La2CoGa4Sn2 (I4/mmm)
functional: DFT-r2SCAN
formation energy: -0.50 eV/atom

C$_{21}$H$_{16}$O (P$\bar{1}$)
functional: r²SCAN+rVV10
formation energy: -0.03 eV/atom

La$_4$ZnSi$_3$ (Pmm2)
functional: DFT-r2SCAN
formation energy: -0.69 eV/atom

Ag$_4$Zn$_4$In (I4/mmm)
functional: DFT-r2SCAN
formation energy: 0.01 eV/atom

Pd$_3$Cu$_4$Au (P4/mmm)
functional: DFT-r2SCAN
formation energy: -0.12 eV/atom

La$_3$YAu$_2$ (Pmc2$_1$)
functional: DFT-r2SCAN
formation energy: -0.63 eV/atom

CsNaSnF6 (P312)
functional: DFT-r2SCAN
formation energy: -2.96 eV/atom

Ba3YTe4 (P2/c)
functional: r²SCAN+rVV10
formation energy: -1.93 eV/atom